{"compound": "amorphous As₂₄Si₁₁.₅Sb₁₁S₅₃.₅", "method": "r²SCAN+D3", "remark": "a learned potential made the glass", "computed band gap excluding tail states [eV]": 2.14}